Simulation summary

Task: estimate the DFT-r2SCAN result for As on Si's site next to interstitial O in diamond cubic Si in Fd-3m (charge +1, Cs symmetry).
Answer: average distance between the defect O and its 2 neighbouring Si atoms in a supercell of 64 lattice sites sampled at a single k-point 1.614 Å and net μ_spin 0 Bohr magnetons

Task: estimate the PBEsol at r2SCAN's lattice result for the O-N pair (O_{N}–N_{O}) in sinoite (Si2N2O) (C1-symmetric defect with net charge -2) (remark: the structure may be metastable in r2SCAN).
Answer: average distance between the defect O atom and 2 neighboring Si atoms 1.817 Å

Q: What does RPBE at r2SCAN's lattice give for the Si-O pair (Si_{C}–O_{C}) in 4H-SiC in P63mc, no. 186 (4H polytype, 0 charge state, C1 symmetry)?
A: The average distance between the defect O atom and 2 neighboring Si atoms is 1.687 Å.

Task: estimate the RPBE at r2SCAN's lattice result for the vacancy-O pair (V_{Si}–O_{N}) in β-Si3N4 (charge state -3, Cs symmetry) (remark: further local modes may be missing).
Answer: average distance between the defect O atom and 2 neighboring Si atoms 1.634 Å